When PbAl2S4 [Cccm] is calculated with DFT-r2SCAN, the shear modulus is 23.1 GPa, the Young's modulus is 58.2 GPa, the Poisson ratio is 0.26, the density is 3.95 g/cm³, the hydrostatic bulk modulus is 38.1 GPa and the universal anisotropy index is 0.89. In experiments on PbAl2S4 (tetragonal), the density is 4.05 g/cm³ (X-ray density).